Computed values

Formula, Symmetry, Method, Shear modulus (Hill average) [GPa], Young's modulus (Hill average) [GPa], Elastic constant C11 [GPa], Elastic constant C12 [GPa], Elastic constant C13 [GPa], Elastic constant C33 [GPa]
YZr2Co3, "P4/mmm, tetragonal", MACE-MPA-0 (machine-learned potential), 38.80, 104.3, 194.9, 78.14, 66.68, 187.9